## methylated a-SiO2 (SiOCH model) with 2.8 Si-CH3 and 1.4 OH per nm², reaction Ru(PhEt)(Et-chd) → Ru(PhEt)* + Et-chd (Ru(PhEt)(Et-chd) = (1-ethyl-1,4-cyclohexadiene)(ethylbenzene)ruthenium) at a full inhibitor layer of (dimethylamino)trimethylsilane (bound by SiMe3(NMe2) + H* → SiC3H9* + C2H7N; 0.7 per nm²), A = 1.45 nm² per cell
HSE06-D3(BJ)//r2SCAN+rVV10 results
remark: not checked against measurements; one patch of a glass that a learned potential made; the slab may have a lower form
reaction energy (from the separated reactants to the separated products): 3.11 eV

## monoclinic HfO2, point defect F_O, 3-fold Hf-coordinated O site, mean distance 2.08 Å, total magnetic moment 0 μB for q = +1 and 1 μB for q = 0
HSE06 results
remark: from an extrapolated curve; such barriers missed their lab check, and real ones can be far lower
classical capture barrier from the configuration-coordinate curves (electron capture at charge +1): 0.11 eV
Marcus capture barrier (electron capture at charge +1): 0.13 eV

## α-AlF3, point defect As_F, growth conditions chosen to minimise the dopant's formation energy, chemical potentials of 0 eV (As) and -4.75 eV (F) referenced to the elements
r2SCAN with HSE06 band edges results
remark: not converged with the cell's size; not checked against measurements
formation energy with Fermi level at valence band top (charge +1): -0.18 eV
formation energy with Fermi level at valence band top (charge 0): 5.27 eV
formation energy with Fermi level at valence band top (charge -1): 12.66 eV
formation energy with Fermi level at valence band top (charge -2): 21.96 eV
formation energy with Fermi level in mid gap: 5.08 eV

## silicon dangling bond back-bonded to three oxygen atoms near the interface of SiO2 with Si0.75Ge0.25(001) coherently strained to Si, 3.6 Å into the amorphous SiO2 from interface 2, total charge 0, reaction: Si• + HCl → Si-Cl + H
HSE06 results
remark: one path at one site in one model; the released atom ends up bonded, not free; an end point may not be fully relaxed; not checked against measurements
forward barrier: 0.41 eV
reverse barrier: 1.70 eV
reaction energy (final less initial state): -1.29 eV

## wurtzite GaN with Y on 4.17% of the cation sites, stress-free, one quasi-random Ga46Y2N48 cell
r2SCAN results
remark: the same calculation in r2SCAN+rVV10 missed its lab check
optical permittivity perpendicular to c: 5.48
optical permittivity along c: 5.63

## O vacancy near the interface of SiO2 on the polar faces of GaN, 3.0 Å into the amorphous SiO2 from interface 1, the Ga face, (0001), of GaN against SiO2, total charge 0, reaction: Si-Si + H2 → Si-H + H-Si
r2SCAN + harmonic transition-state theory results
remark: one path at one site in one model; may include a change elsewhere in the stack; only H's modes are counted; no tunnelling; not checked against measurements
kinetic isotope effect on the forward rate, hydrogen over deuterium (at 125 °C): 1.8
kinetic isotope effect on the forward rate, hydrogen over deuterium (at 400 °C): 1.9
kinetic isotope effect on the reverse rate, hydrogen over deuterium (at 125 °C): 2.6
kinetic isotope effect on the reverse rate, hydrogen over deuterium (at 400 °C): 1.9

## isolated Rh adatom on O-covered W(110) (0.5 ML O in threefold hollows, 2×1 structure)
r2SCAN+rVV10 results
remark: this method missed its lab check on metal adatoms; the adatom is metastable, as it's lower once it enters or rearranges the surface
adsorption energy from the free atom (negative if bound): -5.126 eV

## β-Si3N4(0001) with 6.0 NH2 and 6.0 NH per nm², reaction N-H* + Ru(EtCp)(dmpd) → N-Ru(EtCp)* + Hdmpd (first ligand exchange; dmpd = 2,4-dimethylpentadienyl), 1.50 nm² cell
ωB97M-V//r2SCAN+rVV10 results
remark: not checked against measurements
adsorption energy before reaction (negative if bound): -0.80 eV
reaction energy (from the separated reactants to the separated products): 1.19 eV
reaction energy (from the separated reactants to the separated products, at the best site found): 1.09 eV
reaction energy (from the separated reactants to the adsorbed products, before desorption): 0.69 eV
desorption energy of the gaseous product: 0.51 eV

## Mo [Im-3m], free-standing 1.12 nm thick (110) film, 5 atomic layers, 300 K, current along [001]
PBEsol + non-self-consistent spin-orbit coupling on rescaled r2SCAN geometries results
remark: not checked against measurements
ballistic conductance per width: 19.9 G₀/nm
ballistic conductance per cross-sectional area: 1.39 ×10¹⁵ S/m²
ratio to the bulk's ballistic conductance per area: 1.07
ratio to the bulk's conductivity (at the same constant relaxation time): 0.911

## gas-phase dissociative electron attachment e⁻ + Hf(MeCp) → Hf + MeCp⁻
r2SCAN-D4//ωB97X-D3(BJ) results
remark: not checked against measurements; an atom's spin-orbit lowering may be too small
thermochemical threshold energy at 0 K: 2.69 eV

## Zr adatom on free-standing 1H-WS2 monolayer with a W monovacancy
rev-vdW-DF2 on r2SCAN+rVV10 geometries results
remark: the same calculation in r2SCAN+rVV10 missed its lab check
binding energy (at its deepest site, against the free atom, positive if bound): 13.33 eV
energy relative to an adatom on the pristine sheet (at its deepest site): -10.83 eV

## cyclo[CH(Si)CHCHCHCH](ads) on CoSi(100), Co/Si-terminated
RPBE//rev-vdW-DF2 results
remark: the same calculation in rev-vdW-DF2 missed its lab check
formation energy (against SiH4(g), CH4(g) and H2(g)): 6.44 eV

## isolated neutral Be–Ge diatomic system, lowest state found, referenced to the free atoms
scalar-relativistic MP2 results
remark: not checked against measurements
interaction energy (1.4 Å apart): 5.685 eV
interaction energy (1.5 Å apart): 3.496 eV
interaction energy (1.6 Å apart): 1.781 eV
interaction energy (1.8 Å apart): -0.080 eV

## Si-doped m-ZrO2 (P21/c), 6.25 cat% Si, in-plane cell vectors of the polar phase's (111) plane scaled by -1% biaxial strain, own orientation of lowest energy, one special quasi-random Zr30Si2O64 cell
r2SCAN+rVV10 results
remark: not checked against measurements; the monoclinic phase is strongly distorted; linear only in small fields
mean static permittivity (at fixed strain): 24.8
static permittivity normal to the film (at fixed strain, with its long axis at about 55° to the film's normal, its twofold axis at about 55° to the film's normal and the normal within its acute angle): 21.7
lowest principal static permittivity (at fixed strain): 17.5
middle principal static permittivity (at fixed strain): 23.6
highest principal static permittivity (at fixed strain): 33.2

## uncovered TiN(100) compared with amorphous SiO2 having an OH density of 4.1 nm⁻², initial uptake of Mo(C6H6)2 after the inhibitor acetylacetone (enol) (100 Pa; a full layer wherever it stays), precursor pressure at the surface 10 Pa
transition-state theory on r2SCAN+rVV10 (no better than guessing on published processes) results
remark: this method missed its lab check on sticking probabilities; first steps on ideal surfaces, not a film's selectivity; one patch of a glass that a learned potential made; the limits are for a further step that takes 1 s or no time; the slab has a lower form; this approach missed its lab check on selectivity; uptake on SiO2 may be too low; uptake on TiN(100) is rough
lower limit of log10 of the uptake rate on TiN(100) over that on SiO2 (150 °C): -40.4
lower limit of log10 of the uptake rate on TiN(100) over that on SiO2 (250 °C): -32.6
lower limit of log10 of the uptake rate on TiN(100) over that on SiO2 (350 °C): -27.2
upper limit of log10 of the uptake rate on TiN(100) over that on SiO2 (150 °C): -37.5
upper limit of log10 of the uptake rate on TiN(100) over that on SiO2 (250 °C): -27.6
upper limit of log10 of the uptake rate on TiN(100) over that on SiO2 (350 °C): -20.9

## cubic RuSi [Pm-3m], freestanding 1.24-nm-thick (110)-oriented thin film, 6 ML thick
r2SCAN results
density of states at the Fermi level: 0.254 states/(eV atom)

## CN adlayer on Si-terminated Mo3Si(110), in-plane cell area 1.35 nm²
optB88-vdW//rev-vdW-DF2 results
remark: not checked against measurements; the surface itself rearranges; at best metastable in rev-vdW-DF2
mean formation energy per adsorbate (11.8 per nm², against CH4(g), NH3(g) and H2(g)): 2.74 eV
mean formation energy per adsorbate (12.6 per nm², against CH4(g), NH3(g) and H2(g)): 2.78 eV
mean formation energy per adsorbate (14.8 per nm², against CH4(g), NH3(g) and H2(g)): 3.02 eV

## cubic RuAl [Pm-3m], (1 1 1) surface, outer planes as cut: Ru/Al/Ru/Al at depths of 0.0/0.9/1.7/2.6 Å
RPBE//rev-vdW-DF2 results
remark: not checked against measurements
work function: 4.35 eV

## the gas-phase dissociation TiCl(NMe2) → Ti(NMe2) + Cl
CCSD(T)//ωB97X-D3(BJ) results
remark: not checked against measurements; a ground state's spin is unsure
bond dissociation energy at 0 K: 5.24 eV

## cubic CoSi2 [Fm-3m], freestanding 3.07-nm-thick (111)-oriented thin film, 30 atomic layers, Si termination top and bottom, bulk-truncated d_12(Si–Co) = 0.77 Å, ordered N adatoms (8.2 nm⁻²) on the top face only, 300 K, I ∥ [1-21]
r2SCAN results
remark: not checked against measurements; the adsorbed layer is unstable against desorbing as molecules
ballistic conductance per width: 27.7 G₀/nm
ballistic conductance per cross-sectional area: 0.699 ×10¹⁵ S/m²
ratio to the bulk's ballistic conductance per area: 0.861
ratio to the bulk's conductivity (at the same constant relaxation time): 0.670
ratio to the clean film's ballistic conductance (along the same crystal direction): 0.918

## oxygen interstitial close to the amorphous Al2O3/amorphous InGa3Zn2O8 interface, 1.6 Å from interface 2 in a-InGa3Zn2O8, bonded to 1 O for q = +2 and to 2 Ga + 1 Zn for q = -2
HSE06 results
remark: one site in one model; includes a wider rearrangement of the stack; this method missed its lab check
transition level above valence band of amorphous InGa3Zn2O8 (0/-2): 1.78 eV
transition level below conduction band of amorphous InGa3Zn2O8 (0/-2): 1.08 eV
transition level above valence band of amorphous Al2O3 (0/-2): 1.40 eV
transition level below conduction band of amorphous Al2O3 (0/-2): 4.04 eV

## gas-phase dissociation ZnMe(GeH3)⁻ → ZnMe⁻ + GeH3
ωB97M-V//ωB97X-D3(BJ) results
remark: not checked against measurements
dissociation energy at 0 K: 2.11 eV

## amorphous oxide with a metal composition of In:Ga:Zn = 2:2:1, Ga atom (bonded to 5 O; 3.67 Å from the defect) at interstitial H (charge -1; as H on metal; nearest metals Ga at 1.6 Å, In at 2.7 Å, Zn at 2.8 Å, In at 3.1 Å and Ga at 3.5 Å)
r2SCAN results
remark: not checked against measurements; a learned potential made the glass; usually not the lowest form at this charge; includes a lasting rearrangement of the glass; without the cell's charged background, about 0.2 eV higher per unit of positive charge; with the core hole its sign may differ
initial-state Ga 1s binding-energy shift (relative to its element's mean in the defect-free film): -0.23 eV
initial-state Ga 1s binding-energy shift (relative to the same atom without the defect): 0.01 eV

## gaseous CHCl2Br, name: bromodichloromethane
r2SCAN-D4//ωB97X-D3(BJ) results
remark: not checked against measurements
adiabatic electron affinity (the anion is in loosely held pieces): 1.50 eV
anion vertical detachment energy (the anion is in loosely held pieces): 3.47 eV